First-principles data

We ran r²SCAN on Fe substituting for Ru in RuB2 (Pmmn) (1 in 8) and found that its lattice constant a is 2.857 Å, its lattice constant b is 4.621 Å, its lattice constant c is 4.008 Å, its mean distance from the doped site to its 8 nearest neighbours is 2.126 Å and its change in volume per atom is -1.796 %. We ran PBE on the (11-20) surface of AgAl (R-3m) (10.4 Å film) and found that its work function is 4.2 eV. We ran HSE06@PBE on the (010) surface plane of barium lanthanum tantalum oxide (Ba2LaTaO6) (C2/m) (9.1 Å film) and found that its electron affinity is 2.6 eV. We ran optB88-vdW on a titanium substitutional on lutetium in L12 LuPd3 (25% Ti) (remark: doubtful) and found that its density of states within about 0.4 eV of the Fermi level is 0.410 states/eV per atom. When a (001) surface slab of Pd (about 10 Å thick, with Au for the outermost Pd) is calculated with WC, the density of states within about 0.2 eV of the Fermi level is 1.289 states/eV per atom. When titanium iridium platinum silicide (Ti2IrPtSi4) (Pm) is calculated with r²SCAN, the density of states within about 0.4 eV of the Fermi level is 0.408 states/eV per atom. When a (0001) surface slab of Mn3Ir intermetallic (about 8 Å thick, with Mg for the outermost Mn) is calculated with PBEsol, the work function is 4.2 eV. When the (110) surface plane of chalcopyrite AgGaS2 (I-42d) (10.0 Å film) is calculated with PBE+D3(BJ) (remark: doubtful: it includes the strain energy of another functional's geometry), the surface energy is 0.6 J/m2. We ran PBEsol on the (001) surface of TiSiO4 (P21) (4.8 Å film) and found that its surface energy is 1.3 J/m2. When the (110) surface of PbGe5 (C2/m) (8.0 Å film) is calculated with RPBE+D3, the work function is 4.2 eV. We ran LDA on MoReS2Te2 (Imm2) and found that its density of states within about 0.4 eV of the Fermi level is 0.437 states/eV per atom. When the (11-20) surface plane of tantalum tungsten carbide (TaWC) (P3m1) (7.7 Å film) is calculated with PBE (remark: doubtful: it includes the strain energy of another functional's geometry), the surface energy is 3.6 J/m2. When the (010) surface of In2AlAsSb2 (Imm2) (6.6 Å film) is calculated with HSE06@PBE, the calculated smallest direct gap is 1.097 eV. We ran PBE on the (110) surface plane of NaCl-type LiH (9.9 Å film) and found that its electron affinity is 1.1 eV. When MgTiO3 (R-3) is measured, the band gap is 3.7 eV (298 K). When geikielite (MgTiO3) (R-3) is calculated with GW (G0W0 from PBEsol), the calculated band gap is 5.8 eV. When C54 TiSi2 (Fddd) is calculated with r²SCAN, the density of states within about 0.2 eV of the Fermi level is 0.346 states/eV per atom. We ran LDA on the (11-20) surface plane of Al2NP (P3m1) (3.5 Å film) and found that its electron affinity is 3.2 eV. We ran r²SCAN on the (100) surface plane of potassium zinc oxide (K2Zn6O7) (P4_2/mnm) (10.8 Å film) and found that its surface energy is 0.8 J/m2. When cadmium hafnium tin oxide (Cd4HfSnO8) (P2/m) is calculated with r²SCAN (remark: doubtful: it includes the strain energy of another functional's geometry), the formation energy is -2.0 eV/atom. We ran PBE on Ga substituting for Cd in CdZn3S4 (P3m1) (1 in 4) and found that its lattice constant a is 3.905 Å, its lattice constant c is 13.02 Å, its mean distance from the doped site to its 4 nearest neighbours is 2.453 Å and its change in volume per atom is -0.298 %. We ran PBEsol on Ge9Sn (R3m) and found that its lattice constant a is 4.078 Å and its lattice constant c is 50.01 Å. We ran PBE+D3(BJ) on tungsten hafnium sulfide (WHfS4) (Pmma) and found that its formation energy is -1.1 eV/atom. When the (100) surface plane of orthorhombic ZnSiN2 (7.9 Å film) is calculated with PBE (remark: doubtful: it includes the strain energy of another functional's geometry), the surface energy is 2.1 J/m2. When SnSiGeC (Imm2) is calculated with PBEsol (remark: doubtful: it includes the strain energy of another functional's geometry), the formation energy is 0.4 eV/atom. When a neutral vacant oxygen site (site 6 of 6) in indium gallium oxide (InGa3O6) (Cm) (30-atom cell, from the pure elements) is calculated with MACE-MPA-0 (machine-learned potential), the formation energy is 4.7 eV. We ran PBE+D3 on face-centered cubic Au and found that its density of states within about 0.2 eV of the Fermi level is 0.234 states/eV per atom and its mean Fermi velocity is 16.63 10⁵ m/s. We ran HSE06@PBE on the (0001) surface plane of hexagonal diamond (C) (12.5 Å film, hydrogen-capped) and found that its electron affinity is 0.7 eV. When a (110) surface slab of PdNi3 intermetallic (about 8 Å thick ({111} on the underlying cubic axes), with Pt for the outermost Pd) is calculated with r²SCAN, the calculated band gap is 0.0 eV. When SrCu2S2 (I4/mmm) is calculated with PBEsol, the formation energy is -1.0 eV/atom. When an atomically thin sheet of Al2SeS is calculated with r²SCAN, the ionization potential is 5.4 eV. When the (010) surface plane of CSi2 (C2/m) (4.8 Å film) is calculated with PBE, the surface energy is 1.4 J/m2. We ran LDA on an atomically thin sheet of tin zinc oxide (Sn3ZnO4) (Pmm2) (2 layers) and found that its cleavage energy is 0.4 J/m2.